{"compound": "pristine p(2×2)-reconstructed Ge(100) with buckled dimers", "system": "surface Ge atom (bonded to 3 Ge, and to Cl of the adsorbate; 0.6 Å below the adsorbate-free surface's top heavy atom) beside intact adsorbed AlCl3, surface concentration Γ = 0.78 nm⁻²", "method": "r2SCAN+rVV10", "min. Ge-Ge bond distance [Å]": 2.45, "longest Ge–Ge bond length [Å]": 2.58, "bond length between surface Ge and adsorbate Cl [Å]": 2.48}